CuFe3(PO4)4 (Pm)
functional: r2SCAN+U shifted to the HSE06 gap
refractive index extrapolated to infinite wavelength: 2.06
high-frequency relative permittivity: 4.25
RI at 589 nm: 2.11
optical birefringence (λ → ∞): 0.377
double refraction for 589 nm light: 0.813
direct-transition absorption onset at α = 1 × 10⁴ cm⁻¹: 1.63 eV

LaC2IO6 (C2/c)
functional: r2SCAN shifted to the HSE06 gap
refractive index extrapolated to infinite wavelength: 1.84
high-frequency relative permittivity: 3.40
RI at 589 nm: 1.88
optical birefringence (λ → ∞): 0.316
double refraction for 589 nm light: 0.354
Abbe number: 30